W2NiB2 (space group No. 71) by PBEsol with spin–orbit coupling -> plasma energy (a) 2.4 eV, plasma energy (b) 2.5 eV, plasma energy (c) 2.1 eV
hafnium digermanide (space group No. 63) by r2SCAN meta-GGA -> plasma energy 3.9 eV, root mean square Fermi speed 0.63 ×10⁶ m/s, coupling weighted logarithmic mean phonon energy 16 meV, coupling weighted root mean square phonon energy 19 meV, lambda times mean square phonon energy 120 meV², phonon energy below which half of lambda lies 16 meV
YAl2Ge2 (space group No. 164) by r2SCAN meta-GGA -> plasma energy (a) 5.7 eV, plasma energy (c) 1.8 eV
ScZr2Ru4Ga (space group No. 166) by r2SCAN meta-GGA -> plasma energy (a) 4.0 eV, plasma energy (c) 4.3 eV